Task: estimate the HSE06 + SOC result for the In$_x$Ga$_{1-x}$P (x = 0.875)/In$_{0.625}$Al$_{0.3125}$Ga$_{0.0625}$P interface, (001) orientation, at the in-plane lattice constant of GaAs.
Answer: electron barrier from the first layer into the second 0.434 eV, hole barrier from the first layer into the second 0.248 eV, calculated first layer's gap 1.493 eV and calculated second layer's gap 2.174 eV

Q: What does a dielectric-dependent hybrid + SOC give for the SrZrO$_3$/Y$_x$Bi$_{1-x}$LuO$_3$ (x = 0.5) interface, (001) orientation, at the in-plane lattice constant of Ca$_{0.5}$Pb$_{0.5}$SnO$_3$ (remark: this method failed a lab check: barrier for electrons)?
A: The electron barrier from the first layer into the second is -0.138 eV.

Q: What does HSE06 + SOC give for the Al$_x$Ga$_{1-x}$As (x = 0.5625)/Al$_x$Ga$_{1-x}$As (x = 0.6875) interface, (001) orientation, at the in-plane lattice constant of GaAs?
A: The electron barrier from the first layer into the second is -0.072 eV, the hole barrier from the first layer into the second is 0.070 eV, the calculated first layer's gap is 1.956 eV and the calculated second layer's gap is 1.954 eV.

Task: estimate the HSE06 + SOC result for the In$_{0.875}$Al$_{0.125}$As$_{0.0625}$P$_{0.9375}$/In$_{0.625}$Al$_{0.375}$As$_{0.625}$P$_{0.375}$ interface, (001) orientation, at the in-plane lattice constant of InP.
Answer: electron barrier from the first layer into the second 0.077 eV, hole barrier from the first layer into the second -0.120 eV, calculated first layer's gap 1.514 eV and calculated second layer's gap 1.472 eV